Simulation summary

W at the Σ3 symmetric tilt boundary with (112) boundary plane and [1-10] tilt axis in fcc Rh, A = 0.71 nm² per solute
functional: r2SCAN
remark: this method missed its lab check
impurity segregation energy from substitutional solution in bulk rhodium, energetically most favourable site (negative if bound): 0.07 eV